Computed values

1. AlAuV2 in I4/mmm: rSCAN (remark: doubtful) Fermi velocity averaged over the Fermi surface 3.597 10⁵ m/s
2. tungsten(IV) oxide in Fm-3m: TM Fermi velocity averaged over the Fermi surface 2.006 10⁵ m/s
3. FeCrV2 in Fm-3m: BLYP (remark: doubtful) Fermi velocity averaged over the Fermi surface 2.341 10⁵ m/s
4. HoTlSe2 in R-3m: DFT (PBEsol) Fermi velocity averaged over the Fermi surface 0.394 10⁵ m/s, near-EF spin polarization -95.08 %, largest atomic spin magnetic moment 3.747 μB
5. L12 AgPt3 in Pm-3m, [110] axis strained by +1%, remaining dimensions unchanged: SCAN Fermi velocity averaged over the Fermi surface 4.139 10⁵ m/s
6. Ti in P6/mmm: WC Fermi velocity averaged over the Fermi surface 2.175 10⁵ m/s
7. Hf2ReRh in P4/mmm: DFT (PBEsol) (remark: doubtful) Fermi velocity averaged over the Fermi surface 4.620 10⁵ m/s
8. NiCo2W in P4/mmm, +2.4% uniaxial strain parallel to [001]: BLYP Fermi velocity averaged over the Fermi surface 2.430 10⁵ m/s